First-principles data

formula & symmetry & system & method & remark & result \\
\hline
otherwise H-covered 4H-SiC(000-1) with bilayer steps & - & reaction BH2* → BH* + H* (decomposition of an adsorbed fragment; the group's H moves to a surface Si atom that is two bonds from its site) at two neighbouring atoms of a step's edge (Si-BH2 and bare Si), 2.62 nm² cell & r²SCAN+rVV10 & - & R(H-Si) in the transition-state geometry, new bond 1.58 angstrom; R(B-H) in the transition-state geometry, bond broken 1.93 angstrom; minimum possible magnitude of the imaginary frequency at the saddle point 308 cm-1 \\
rhombohedral molybdenum(IV) sulfide & - & silver-on-molybdenum substitution & r²SCAN+rVV10 with HSE06 band edges & a charge may not be stable & most positive stable charge 1 e \\
MoOCl4* on Si-terminated Mo3Si(110) precovered with 8.9 Si*/nm² & - & 1.35 nm² surface supercell & optB88-vdW//rev-vdW-DF2 & the same calculation in rev-vdW-DF2 missed its lab check on clean surfaces; an adsorbed state may be short-lived; it may split as it lands; it binds differently on the clean surface & E_ads − E_ads(clean surface), positive if weaker 1.26 eV \\
W & Pm-3n & S trapped at a vacancy, the lowest of the inequivalent W sites, vacancies in equilibrium, under 1 bar each of H2S and H2, if no compound forms & r²SCAN+rVV10 on rescaled r²SCAN geometries & not checked against measurements & log₁₀ solubility of S (S/host atomic ratio) at 100 °C -31.0; log₁₀ solubility of S (S/host atomic ratio) at 400 °C -18.0; log₁₀ solubility of S (S/host atomic ratio) at 800 °C -11.9 \\
Ga-Zn-O in the amorphous phase (Ga:Zn at. ratio 1:1) & - & Ga atom (bonded to 5 O; 2.61 Å from the defect) at interstitial H (charge -1; as a hydroxyl; nearest metals Zn at 2.6 Å, Ga at 2.6 Å, Zn at 2.7 Å, Zn at 2.8 Å and Ga at 2.9 Å) & HSE06 on r²SCAN geometries & such values missed their lab check; a learned potential made the glass; metals trap two of the electrons & ⁷¹Ga C_Q -12.7 MHz \\
O-adsorbed Ir(100) (θ = 20.4 O/nm², initially adsorbate-free surface) & - & removal of one surface atom as IrO3(g), surface unit cell of 1.18 nm² & RPBE//r²SCAN+rVV10 & not checked against measurements; a rebuilt layer, which a real surface needn't reach; an upper bound; r2SCAN+rVV10's magnetism here may be an artefact; this coverage is unstable against its neighbours, or a lower structure was missed & ΔE_rem (minimum over sites found, any ligands supplied by the surface) 1.93 eV \\
clean monoclinic ZrO2(-111) slab & - & N atom (bonded to 2 C and Sn; one of 2 alike) of intact adsorbed Sn(NMe2)4, adsorbed at a surface density of 0.75 × 10¹⁴ per cm² & HSE06 ΔSCF on r²SCAN+rVV10 geometries & not checked against measurements & N 1s XPS peak shift in binding energy, referenced to the N site bonded to 2 C and Sn in the gas-phase TDMASn precursor -1.10 eV \\
am-Ga2O3 & - & O atom (bonded to 3 Ga; 3.93 Å from the defect) at interstitial H (charge -1; as a hydroxyl; nearest metals Ga at 2.3 Å, Ga at 2.3 Å, Ga at 2.4 Å, Ga at 2.5 Å and Ga at 2.9 Å) & HSE06 on r²SCAN geometries & such values missed their lab check; a learned potential made the glass; metals trap two of the electrons; includes a lasting rearrangement of the glass & ¹⁷O quadrupole coupling constant (C_Q) 5.83 MHz \\